We ran PBEsol on a (10$\bar{1}$0)-oriented surface of AgAl$_{3}$Cu in P$\bar{3}$m1, No. 164 (11.0 Å slab) and found that its work function φ is 4.54 eV.